monoclinic HfO2, nearest-neighbor In_Hf–In_Hf pair, charge -1, spin 1/2, about C1 symmetry, nucleus: Hf with 7 O at 2.04 to 2.22 Å, 2.12 Å from the atom with the most spin / r2SCAN on HSE06 geometries (remark: this charge is never the stable one; the isotropic part lacks core polarization) / isotropic hyperfine coupling constant of ¹⁷⁷Hf -19.6 MHz / dipolar ¹⁷⁷Hf hyperfine coupling constant T (A∥ = a_iso + 2T) -0.64 MHz